Q: What does DFT-r2SCAN give for an ordered alloy with P substituting for 1 of 8 N atoms in AlN [P63mc] (wurtzite-type, uncharged Al8N7P cell in space group P3m1, under pure shear stress along [-12-10] on (10-10), remaining stresses relaxed)?
A: The strain energy (at 21% shear strain) is 139.5 meV/atom.

Task: estimate the rev-vdW-DF2 result for the surface reaction CH3CO_ads → CH2CO_ads + H_ads on single-crystal Rh(111).
Answer: C-H distance in the transition state (breaking bond) 1.52 Å, magnitude of the transition state's imaginary frequency (rigid slab) 873 cm-1, net Bader charge on the adsorbate in the transition state -0.37 e and zero-point correction to the forward barrier -0.16 eV

Q: What does PBE0-D3(BJ)//ωB97X-D3(BJ) give for the gas-phase protolysis MoH2Cp2 + N2H4 → MoH(NH2NH)Cp2 + H2 (remark: the same calculation in ωB97M-V missed its lab check on activation energies; one step's saddle wasn't found in DFT)?
A: The transition-state enthalpy at 298 K (relative to the separated reactants, singlet path, step 1 of 2) is 251.9 kJ/mol.

Task: estimate the DD-r²SCAN result for fluorine substituting for oxygen (F_O) in m-HfO2 (on O bonded to 3 Hf at 2.08 Å on average, magnetization 0 μB per cell at charge +1 and 1 μB per cell at charge 0).
Answer: mass-weighted displacement ΔQ between the charge states (+1/0) 2.46 amu^½ Å and largest displacement of an atom between the charge states (+1/0) 0.20 Å

Q: What does ωB97M-V//ωB97X-D3(BJ) give for gaseous SnMe3(OiPr) (name: isopropoxotrimethyltin) (remark: not checked against measurements; the ion is at best metastable)?
A: The adiabatic electron affinity is -0.32 eV and the anion vertical detachment energy is 1.39 eV.

Q: What does r²SCAN+rVV10 give for a surface Cl atom (bonded to In of the adsorbate; 2.6 Å above the adsorbate-free surface's top heavy atom) beside reacted InMe3 (split into C2H6ClIn (with Cl from the slab, with no bond to the surface) and CH3 (on Si)) on (2×1)-reconstructed Si(100) surface with each dimer atom capped by one Cl (adsorbed at a surface density of 0.85 × 10¹⁴ per cm²) (remark: other products may be lower)?
A: The bond length Cl-In (to the adsorbate) is 2.40 Å.

Task: estimate the DFT-r2SCAN result for wurtzite Al0.83Sc0.17N with La on 8.33% of the cation sites (stress-free, one quasi-random Al36Sc8La4N48 cell, single domain) (remark: the same calculation in r2SCAN+rVV10 missed its lab check).
Answer: piezoelectric constant d33 11.8 pm/V, piezoelectric constant d31 -4.6 pm/V, piezoelectric constant d15 -4.8 pm/V and piezoelectric constant d33,f of a clamped film (along c) 7.75 pm/V

Q: What does RPBE ΔSCF on r²SCAN+rVV10 geometries give for an N atom (bonded to N and C) of gaseous benzotriazole (isolated molecule)?
A: The core-level N 1s binding energy (from the vacuum level, calibrated to one measured line) is 405.04 eV and the core-level N 1s binding-energy shift (relative to N bonded to 3 H in gaseous NH3) is -0.48 eV.

Q: What does r²SCAN+rVV10 give for a single Mo adatom on W(110) with Si in a quarter of its top layer (remark: the added element's arrangement is assumed)?
A: The energy change on exchange with a surface atom is -1.391 eV.

Task: estimate the transition-state theory on r²SCAN+rVV10 result for a single iridium adatom on one pseudomorphic layer of Ir on Ru(0001) (remark: not checked against measurements; the added element's arrangement is assumed).
Answer: rate per path of hopping in the easiest direction (25 °C) 2.2e+06 s⁻¹, rate per path of hopping in the easiest direction (100 °C) 3.5e+07 s⁻¹, rate per path of hopping in the easiest direction (250 °C) 8.6e+08 s⁻¹ and rate per path of hopping in the easiest direction (400 °C) 5e+09 s⁻¹

Q: What does CCSD(T)//ωB97X-D3(BJ) give for the vapor-phase elimination of atomic Cl from InF2Cl to give InF2 (remark: not checked against measurements)?
A: The bond dissociation energy at 0 K is 3.62 eV.

Q: What does r²SCAN+rVV10 give for a Hf atom (bonded to 2 Cl and 10 C) of intact adsorbed HfCp2Cl2 on adsorbate-free Cu(111) (adsorbed at a surface density of 1.14 × 10¹⁴ per cm²)?
A: The shortest bond length Hf-Cl is 2.40 Å, the longest bond length Hf-Cl is 2.47 Å, the shortest bond length Hf-C is 2.47 Å, the longest bond length Hf-C is 2.52 Å and the height above the adsorbate-free surface's top heavy atom is 4.4 Å.

Task: estimate the r²SCAN+rVV10 result for Si(OEt)4 adsorbed on bare Mo(110) (molecular adsorption, coverage 0.89 nm⁻²) (remark: partly dissociated, with a bond stretched by over 18%).
Answer: shortest bond from adsorbate Si to surface Mo 2.58 Å, shortest bond from adsorbate O to surface Mo 2.18 Å, largest change in Si-O bond length on adsorption 0.318 Å, largest change in C-O bond length on adsorption 0.031 Å and largest change in C-H bond length on adsorption 0.018 Å

Q: What does ωB97X-D3(BJ) give for gaseous AlMe(NEt2)⁻ (singlet, anion of: (diethylamido)(methyl)aluminium)?
A: The Hirshfeld charge on the Al atom is -0.17 e, the Hirshfeld charge on the methyl ligand is -0.38 e and the Hirshfeld charge on the diethylamido ligand is -0.45 e.

Q: What does scalar-relativistic r²SCAN give for an isolated Mg⁰–Rh⁰ atom pair (lowest-energy electronic solution found, vs. two non-interacting atoms) (remark: not checked against measurements)?
A: The interaction energy (0.2 Å apart) is 9898.9 eV, the interaction energy (0.25 Å apart) is 6071.9 eV, the interaction energy (0.3 Å apart) is 3969.1 eV, the interaction energy (0.35 Å apart) is 2746.2 eV, the interaction energy (0.4 Å apart) is 1976.3 eV and the interaction energy (0.45 Å apart) is 1430.1 eV.

Q: What does DD-RSH-CAM give for gallium substituting for silicon (Ga_Si) in sinoite (Si2ON2) (remark: a lower state may be missing; the host's gap may be too wide; this method missed its lab check)?
A: The transition level above valence band (+1/0) is 1.09 eV, the transition level below conduction band (+1/0) is 7.01 eV, the transition level above valence band (0/-1) is 1.86 eV, the transition level below conduction band (0/-1) is 6.25 eV, the transition level above valence band (-1/-3) is 7.47 eV and the transition level below conduction band (-1/-3) is 0.64 eV.